In2GaAlP4 (space group Pc) was studied in r2SCAN with spin-orbit coupling, where its split-off energy of the valence edge in r2SCAN equals 0.082 eV, its spin splitting at the valence edge in r2SCAN equals 0.000 meV, its linear coefficient of the valence edge's spin splitting in r2SCAN equals 0.00 eV Å, its share of Rashba's pattern in the valence edge's spins in r2SCAN equals 0.00 % and its spin splitting at the conduction edge in r2SCAN equals 0.000 meV.
triclinic Zn₃BeAlAsS₄ (space group P1, triclinic) was studied in r2SCAN with spin-orbit coupling, where its split-off energy of the valence edge in r2SCAN equals 0.133 eV, its spin splitting at the valence edge in r2SCAN equals 8 meV, its linear coefficient of the valence edge's spin splitting in r2SCAN equals 0.15 eV Å, its share of Rashba's pattern in the valence edge's spins in r2SCAN equals 27 % and its share of the valence edge's spins on one axis in r2SCAN equals 91 %.